{"compound": "α-Al2O3", "system": "C atom occupying an Al lattice site, net spin 1 μB at charge -2 and 2 μB at charge -3", "method": "DD-r2SCAN", "remark": "one charge is never the lowest (negative U); the spin is unsure; such values missed their lab check", "Franck–Condon relaxation energy in charge state -2 after a vertical transition from charge state -3 [eV]": 1.64, "SHR in charge state -2, from the geometry of charge state -3": 28, "energy of the effective phonon mode at charge -2, 1D configuration coordinate for the -2/-3 transition [meV]": 52, "Franck–Condon relaxation energy in charge state -3 after a vertical transition from charge state -2 [eV]": 2.03, "SHR in charge state -3, from the geometry of charge state -2": 26, "energy of the effective phonon mode at charge -3, 1D configuration coordinate for the -2/-3 transition [meV]": 74}